Simulation summary

An O atom (bonded to 1 In and 2 Zn; 3.84 Å from the defect) at an O vacancy (charge 0; the missing O was bonded to 1 In, 1 Ga and 1 Zn; nearest metals Ga at 1.5 Å, In at 1.9 Å, Zn at 3.0 Å, Zn at 3.4 Å and Zn at 3.7 Å) in low-density amorphous structure of InGaZnO$_{4}$ at 5.24 grams per cubic centimetre was studied in LAK on r2SCAN geometries (remark: such values missed their lab check; a learned potential made the glass), where its nuclear quadrupole coupling constant C_Q of ¹⁷O equals 5.12 MHz. Within HSE06 on r2SCAN geometries, an O atom (neighbours Ga at 1.86 Å (which has 4 O), Ga at 1.86 Å (4 O), Zn at 2.06 Å (4 O); 2.3 Å from the defect) at an O vacancy (charge +2; the missing O was bonded to 1 In, 1 Ga and 1 Zn; nearest metals Ga at 2.3 Å, Zn at 2.4 Å, In at 2.5 Å, Ga at 2.7 Å and Zn at 3.2 Å) in amorphous In-Ga-Zn oxide (In:Ga:Zn = 1:3:6) (remark: such values missed their lab check; a learned potential made the glass) is found to have a nuclear quadrupole coupling constant C_Q of ¹⁷O of -4.17 MHz and an asymmetry parameter of the nuclear quadrupole interaction of 0.65. An O atom (bonded to 1 In and 2 Ga; 3.63 Å from the defect) at interstitial H (charge -1; as H on metal; nearest metals In at 1.7 Å, In at 2.0 Å, Ga at 3.2 Å, Ga at 3.5 Å and In at 3.5 Å) in amorphous indium gallium oxide with an atomic In:Ga ratio of 1:1 was studied in DFT-r2SCAN (remark: such values missed their lab check; a learned potential made the glass; usually not the lowest form at this charge; includes a lasting rearrangement of the glass), where its nuclear quadrupole coupling constant C_Q of ¹⁷O equals 4.87 MHz and its asymmetry parameter of the nuclear quadrupole interaction equals 0.71. Within DFT-r2SCAN, an O atom (bonded to 4 In; to 3 In without the defect; 3.67 Å from the defect) at an O vacancy holding one H (charge -1; as H on metal; the missing O was bonded to 1 In and 2 Ga; nearest metals Ga at 1.8 Å, In at 2.0 Å, Ga at 2.7 Å, Ga at 3.0 Å and Ga at 3.5 Å) in amorphous indium gallium oxide with an atomic In:Ga ratio of 3:1 (remark: such values missed their lab check; a learned potential made the glass; it may ionize in a larger cell; metals trap two of the electrons, and in HSE06 such forms are almost never as stable as charge +1) is found to have a nuclear quadrupole coupling constant C_Q of ¹⁷O of -2.36 MHz and an asymmetry parameter of the nuclear quadrupole interaction of 0.89. An O atom (bonded to 3 Ga and 1 Zn at 1.93 to 2.10 Å) in amorphous phase of In-Ga-Zn-O with 1:4:1 cation stoichiometry (defect-free, quenched sample 2) was studied in DFT-r2SCAN (remark: such values missed their lab check; a learned potential made the glass), where its nuclear quadrupole coupling constant C_Q of ¹⁷O equals 2.64 MHz and its asymmetry parameter of the nuclear quadrupole interaction equals 0.63. Within HSE06 on r2SCAN geometries, an O atom (bonded to 2 Ga and 1 Zn at 1.85 to 1.91 Å) in amorphous In-Ga-Zn oxide (In:Ga:Zn = 1:2:1) (defect-free, quenched sample 4) (remark: such values missed their lab check; a learned potential made the glass) is found to have a nuclear quadrupole coupling constant C_Q of ¹⁷O of 6.09 MHz. An O atom (bonded to 4 In; 3.11 Å from the defect) at an O vacancy (charge 0; the missing O was bonded to 2 In and 1 Zn; nearest metals In at 1.4 Å, In at 2.1 Å, Zn at 2.2 Å, In at 3.2 Å and Zn at 3.3 Å) in amorphous phase of In-Ga-Zn-O with 5:1:3 cation stoichiometry was studied in DFT-r2SCAN (remark: such values missed their lab check; a learned potential made the glass), where its nuclear quadrupole coupling constant C_Q of ¹⁷O equals 2.42 MHz and its asymmetry parameter of the nuclear quadrupole interaction equals 0.82. An O atom (bonded to 3 In at 2.02 to 2.16 Å) in amorphous In$_{2}$O$_{3}$ (a-In$_{2}$O$_{3}$) (defect-free, quenched sample 1) was studied in HSE06 on r2SCAN geometries (remark: such values missed their lab check; a learned potential made the glass), where its nuclear quadrupole coupling constant C_Q of ¹⁷O equals 4.92 MHz. Within HSE06 on r2SCAN geometries, an O atom (bonded to 1 In and 2 Ga at 1.82 to 2.23 Å) in amorphous phase of In-Ga-Zn-O with 1:3:2 cation stoichiometry (defect-free, quenched sample 2) (remark: such values missed their lab check; a learned potential made the glass) is found to have a nuclear quadrupole coupling constant C_Q of ¹⁷O of 6.28 MHz.